According to PBEsol, tetragonal Mg2Zn3S4Se [I-4m2, No. 119] has a m_e* of 0.19 m₀.
According to r2SCAN, tetragonal Ca4GeTe5 [I4, No. 79] (remark: doubtful) has a m_e* of 0.43 m₀.
According to PBEsol, Sc2Se3 [P21/m] (remark: doubtful) has a m_e* of 0.68 m₀.
According to LDA, cubic KAg3ZrSe4 [P-43m, No. 215] has a m_e* of 0.25 m₀.
According to r2SCAN+rVV10, orthorhombic PbGeSn2Se3Te [Amm2, No. 38] has a m_e* of 0.25 m₀.
According to r2SCAN+D3(BJ), 2H-SnS2 [P-3m1] has a m_e* of 0.43 m₀.
At the mBJ level, trigonal AlIn5Sb6 [P31m, No. 157] shows a m_e* of 0.04 m₀.
According to r2SCAN+D3(BJ), monoclinic Ca2V2O7 [C2/m, No. 12] (remark: doubtful) has a m_e* of 2.07 m₀.
At the r2SCAN level, orthorhombic BeZnS2 [Pna21, No. 33] (remark: doubtful) shows a m_e* of 0.46 m₀.
According to LDA (VWN), a 2D sheet of rhombohedral Y2CBr2 [R-3m, No. 166] (3-layer-thick film) has a m_e* of 0.32 m₀.
According to PBEsol, a 2D sheet of monoclinic Sn4SSe7 [Cm, No. 8] (1 monolayer) (remark: doubtful) has a m_e* of 0.32 m₀.
According to WC, tetragonal Li2YLuF8 [I-4, No. 82] has a m_e* of 0.58 m₀.